compound; space group; case; theory; remark; average outward relaxation of the first-neighbor shell around the defect [Å]; largest displacement of a host atom [Å]
AlPd9Zr2; No. 123; neutral Al antisite on the Zr site (AlZr), 24-atom cell; r2SCAN meta-GGA; doubtful: the cell, or its vacuum, may be too small for this result; -0.026; 0.120
pentlandite-type Co8FeS8; -; neutral Co antisite on the S site (CoS) (5-fold site), 34-atom cell; DFT (PBEsol); -; 0.044; 0.116
C15 Co2Zr; -; neutral Co-site vacancy (VCo), 24-atom cell; r2SCAN meta-GGA; -; 0.004; 0.031
Zn5Pd6Hf; No. 65; neutral Pd-site vacancy (VPd) (next to 2 Hf, 4 Pd and 6 Zn), 36-atom cell; r2SCAN meta-GGA; -; -0.041; 0.135
Sc4Au3Ge; R-3m; neutral Sc vacancy (14-fold site), 32-atom cell; r2SCAN meta-GGA; -; -0.047; 0.675
YScB4; P6/mmm; neutral Y-on-Sc antisite, 24-atom cell; r2SCAN meta-GGA; -; 0.044; 0.045
Zn5MgS3Te3; No. 156; neutral Zn-site vacancy (VZn) (site 2 of 5), 36-atom cell; r2SCAN meta-GGA; -; -0.181; 0.231
Al3TiN4; No. 139; neutral Al antisite on the Ti site (AlTi), 40-atom cell; r2SCAN meta-GGA; -; -0.059; 0.062
AgBGeO4; No. 82; neutral B-site vacancy (VB), 28-atom cell; r2SCAN meta-GGA; -; 0.306; 0.599
CsLiCd3O4; Cm; neutral Cd vacancy (site 3 of 3), 27-atom cell; r2SCAN meta-GGA; -; 0.244; 0.363
In3NiRh2Mg3; No. 189; neutral Mg antisite on the Rh site (MgRh), 27-atom cell; r2SCAN meta-GGA; -; 0.106; 0.268
Sc2SrTe4; No. 11; neutral Sr-site vacancy (VSr), 28-atom cell; r2SCAN meta-GGA; -; -0.211; 0.780